LaAuAl3 (I4mm), (100) surface, 8.8 Å film by GGA-PBEsol => DOS within ~0.2 eV of EF 0.650 states/eV per atom
MoNi intermetallic, (001) film, thickness ≈ 11 Å, indexed as {001} in the underlying tetragonal cell, Nb substituted for the outermost Mo by GGA-PBEsol => DOS within ~0.2 eV of EF 1.175 states/eV per atom, largest on-site spin moment 0.027 μ_B
rhombohedral Fe₃Co₂ intermetallic (R-3m, no. 166), (0001) facet, t_film = 8.2 Å by DFT-LDA => DOS within ~0.2 eV of EF 1.009 states/eV per atom, spin polarisation of the electronic states near the Fermi level -38.20 %, largest on-site spin moment 2.518 μ_B
tetragonal Ta₂Mo₂CN (I-4m2, no. 119) by r²SCAN => DOS within ~0.2 eV of EF 0.437 states/eV per atom
tetragonal platinum nickel silicide (PtNiSi₂) (P4mm, no. 99), (110) facet, t_film = 4.6 Å by r²SCAN (remark: doubtful: the cells may differ in a second way, such as a distortion that only some of them made, so their differences needn't come from the stated change) => DOS within ~0.2 eV of EF 0.214 states/eV per atom
TiMoSi2 (Pmn21), (100) surface, 3.9 Å film by GGA-PBEsol => DOS within ~0.2 eV of EF 0.866 states/eV per atom
(111)-oriented CaF2-type NiSi₂ surface, t_film = 6.3 Å by AM05 => DOS within ~0.2 eV of EF 0.457 states/eV per atom
(101)-oriented D0c Pt₃Al surface, t_film = 6.7 Å by GGA-PBEsol => DOS within ~0.2 eV of EF 0.869 states/eV per atom
(010)-oriented orthorhombic WSiGe surface (Pmmn, no. 59), t_film = 16.0 Å by r²SCAN => DOS within ~0.2 eV of EF 0.399 states/eV per atom
magnesium tantalum nitride (MgTaN₂), (110) film, thickness ≈ 9 Å, indexed as {100} in the underlying cubic cell, Ca substituted for the outermost Mg by GGA-PBEsol => DOS within ~0.2 eV of EF 0.336 states/eV per atom
Ag4Al (R-3m), (10-11) surface, 5.0 Å film by GGA-PBEsol => DOS within ~0.2 eV of EF 0.307 states/eV per atom
delafossite PdCoO₂ (R-3m, no. 166) by GGA-PBE (remark: doubtful) => DOS within ~0.2 eV of EF 0.206 states/eV per atom
TiRu2 (I41/amd), (001) surface, 11.7 Å film by GGA-PBEsol => DOS within ~0.2 eV of EF 1.350 states/eV per atom
orthorhombic titanium niobium silicide (TiNbSi₄) (Amm2, no. 38), (010) facet, t_film = 3.5 Å by RPBE => DOS within ~0.2 eV of EF 0.952 states/eV per atom
(111)-oriented K2PtCl6-type Rb₂WCl₆ surface, t_film = 22.7 Å by GGA-PBEsol => DOS within ~0.2 eV of EF 1.190 states/eV per atom
hexagonal Pt₂Sn₃ intermetallic (P6₃/mmc, no. 194), (0001) facet, t_film = 19.5 Å by GGA-PBEsol => DOS within ~0.2 eV of EF 0.400 states/eV per atom